{"formula": "alpha-Al2O3", "sg": "R-3c", "case": "C on Al's site next to a vacancy of O, net spin 1 μB at charge +2 and 0 μB at charge +1", "xc": "r²SCAN", "remark": "one charge is never the lowest (negative U); a lower electronic state was found; one vibration describes it poorly; such barriers missed their lab check, and real ones can be far lower", "classical barrier for electron capture at charge state +2 (configuration-coordinate diagram) [eV]": 2.10, "non-radiative electron-capture barrier by Marcus theory, starting from charge state +2 [eV]": 0.71, "classical hole-capture energy barrier from the crossing of the configuration-coordinate curves, initial charge +1 [eV]": 0.02, "nonradiative hole capture barrier in the Marcus approximation, charge state +1 before capture [eV]": 0.07}
{"formula": "sinoite (disilicon dinitride oxide)", "case": "Si-site Sb (Sb_Si), spin state with total moment 0 μB for defect charge -1 and 1 μB for defect charge -2", "xc": "HSE06", "remark": "one charge is never the lowest (negative U); the same atoms are lower as another defect; such barriers missed their lab check, and real ones can be far lower", "classical barrier for electron capture at charge state -1 (configuration-coordinate diagram) [eV]": 0.19, "non-radiative electron-capture barrier by Marcus theory, starting from charge state -1 [eV]": 0.11}